Calculated properties

[r2SCAN+rVV10] single Mo adatom on the Mo_0.75Sn_0.25 surface alloy on Mo(110) (alloyed in the top layer only) (remark: the added element's arrangement is assumed): distance to the closest Mo atom at the energetically most favorable site = 2.41 Å, Δz from the clean surface's topmost atom, at the most stable binding site = 1.24 Å, Bader partial charge at the energetically preferred site = -0.05 e, unsigned Hirshfeld spin moment of the adatom in its ground-state adsorption site = 0.00 Bohr magnetons